{"formula": "4H-SiC", "sg": "P63mc", "case": "Ti on Si's site next to interstitial C, 4H polytype, charge -2, Cs symmetry", "xc": "r²SCAN", "bond length C-C (at the defect) [Å]": 1.456, "net spin moment [μB]": 0}